Calculations on hexagonal ordered Mg0.5Zn4.5Cu (P6/mmm, No. 191) with r²SCAN yield a 3d-projected electron count per Cu site in the occupied bands of 9.8, an EF-referenced center of mass of the occupied Cu 3d partial DOS of -3.50 eV, a 3d-projected electron count per Zn site in the occupied bands of 10 and an EF-referenced center of mass of the occupied Zn 3d partial DOS of -7.75 eV.

With r²SCAN, we obtain for monoclinic Ag6GaAl5 (C2/m, No. 12) a 3p-projected electron count per Al site in the occupied bands of 2.4 and an EF-referenced center of mass of the occupied Al 3p partial DOS of -4.06 eV.

With r2SCAN+rVV10, we obtain for tetragonal In4SbSe3 (I4/mmm, No. 139) a 5s-projected electron count per In site in the occupied bands of 1.3, an EF-referenced center of mass of the occupied In 5s partial DOS of -4.94 eV, a 5p-projected electron count per In site in the occupied bands of 1.5, a 5s-projected electron count per Sb site in the occupied bands of 1.5, an EF-referenced center of mass of the occupied Sb 5s partial DOS of -9.62 eV and a 5p-projected electron count per Sb site in the occupied bands of 3.5.

Calculations on trigonal NaPdInF6 (P-31c, No. 163) with r²SCAN yield a 4d-projected electron count per Pd site in the occupied bands of 8.3, an occupied Pd 4d band center relative to the valence band maximum of -1.43 eV, a 5s-projected electron count per In site in the occupied bands of 0.4, an occupied In 5s band center relative to the valence band maximum of -5.84 eV, a 5p-projected electron count per In site in the occupied bands of 0.5 and an occupied In 5p band center relative to the valence band maximum of -4.35 eV.